Calculated properties

Q: What does optB86b-vdW give for the (110) surface plane of cubic Ni2ZrSc [No. 225] (11.1 Å film)?
A: The work function Φ is 3.73 eV.

Task: estimate the r²SCAN result for orthorhombic Au2Y2Mg3 [No. 65].
Answer: volume 24.1 Å³/atom

Q: What does HSE give for monoclinic AlY2N3 [No. 12]?
A: The modulus of rigidity (Hill average) is 92.05 GPa, the modulus of elasticity (Hill average) is 230.8 GPa, the ν (Hill average) is 0.254, the vL (polycrystal) is 7.198 km s⁻¹, the polycrystalline shear wave velocity is 4.136 km s⁻¹ and the Debye temperature derived from elastic moduli is 586.3 K.

Q: What does HSE give for neutral antisite S on the Se sublattice (site 1 of 4) in trigonal Ge6SSe4Te [No. 156] (36-atom cell)?
A: The average nearest-neighbor outward relaxation at the defect site is -0.038 Å and the largest atomic shift in the host crystal is 0.077 Å.